Computed values

Formula; System; Method; Remark; BE of occupied level 8 (levels counted from the highest, degeneracies grouped) [eV]; BE of occupied level 9 (levels counted from the highest, degeneracies grouped) [eV]; BE of occupied level 10 (levels counted from the highest, degeneracies grouped) [eV]; BE of occupied level 11 (levels counted from the highest, degeneracies grouped) [eV]; BE of occupied level 12 (levels counted from the highest, degeneracies grouped) [eV]; BE of occupied level 13 (levels counted from the highest, degeneracies grouped) [eV]
gaseous AlCpCl2; name: dichloro(cyclopentadienyl)aluminium; G0W0@ωB97X-D3(BJ)//ωB97X-D3(BJ); not checked against measurements; 13.6; 14.1; 14.8; 15.7; 18.5; 18.9